First-principles data

Crystal, Space group, Functional, Remark, Formation energy from the elements [eV/atom], lab value
Lu6 P1 S4, "Cmcm, orthorhombic", SOGGA, doubtful: it includes the strain energy of another functional's geometry, -1.68, -
Ag3 Te1, "P63/mmc, hexagonal", LDA, doubtful: it includes the strain energy of another functional's geometry, 0.10, -
Ag5 Cu1 La2 Sr1, "Amm2, orthorhombic", PBEsol, -, -0.22, -
TaNbO5, P21/m, SCAN, doubtful: it includes the strain energy of another functional's geometry, -2.92, -
Bi2 In3 Sr2, "C2/m, monoclinic", PBEsol, -, -0.44, -
TlAlSe2, I4/mcm, HSE06, -, -0.86, -
Nb2 Ta4 W1, "Cm, monoclinic", WC, doubtful: it includes the strain energy of another functional's geometry, -0.01, -
BaCuCrS3, P21/m, PBEsol, -, -1.10, -
Ag1 O6 Ra2 Re1, "Fm-3m, cubic", OFR2, -, -2.01, -
sinoite (disilicon dinitride oxide), -, r2SCAN, -, -1.88, "formation enthalpy -887.5 kJ/mol (sinoite, 298.15 K)"
Mg3 Pr1, "Fm-3m, cubic", MACE-MPA-0 (machine-learned potential), -, -0.12, formation enthalpy -46.7 kJ/mol
MnAu3, P63/mmc, HSE06, not the ground state; doubtful: it includes the strain energy of another functional's geometry, -0.24, -
ordered GaP0.25Sb0.75, "P-43m, cubic", LDA, -, -0.15, -
ordered Ba0.5Sr0.5Te, "R-3m, rhombohedral", PBEsol, -, -1.76, -
I6 Mg2 V1, "P-31m, trigonal", LDA, doubtful: it includes the strain energy of another functional's geometry, -1.17, -
Pd2Zn3Al2, C2/m, r2SCAN, -, -0.49, -